DFT results

According to DFT (PBEsol), Ti4Cr (space group I4/m) has a C33 of 237.1 GPa, a C44 of 34.48 GPa, a νH of 0.356, a longitudinal wave velocity of the polycrystalline aggregate of 5.841 km s⁻¹, a shear sound speed (polycrystalline) of 2.760 km s⁻¹ and a Debye temperature from elastic constants of 371.6 K.
At the DFT (PBEsol) level, trigonal Hf4Al2CB (space group P-3m1, No. 164) shows a C33 of 241.4 GPa, a C44 of 89.83 GPa, a νH of 0.215, a longitudinal wave velocity of the polycrystalline aggregate of 5.022 km s⁻¹, a shear sound speed (polycrystalline) of 3.027 km s⁻¹ and a Debye temperature from elastic constants of 388.5 K.
According to DFT (PBEsol), tetragonal Ru2Ga3 (space group I4/mmm, No. 139) has a C33 of 287.2 GPa, a C44 of 64.51 GPa, a direction-averaged ωp of 4.484 eV, an unscreened plasma energy in the basal plane of 4.825 eV, an intraband plasma frequency ωp (E ∥ c) of 3.709 eV and an orientationally averaged ρλ figure of merit of 13.31 10⁻¹⁶ Ω m².
According to DFT (PBEsol), tetragonal CdSc2InN (space group P4/mmm, No. 123) has a C33 of 133.8 GPa, a C44 of 54.55 GPa, a direction-averaged ωp of 4.053 eV, an unscreened plasma energy in the basal plane of 4.122 eV, an intraband plasma frequency ωp (E ∥ c) of 3.911 eV and an orientationally averaged ρλ figure of merit of 16.64 10⁻¹⁶ Ω m².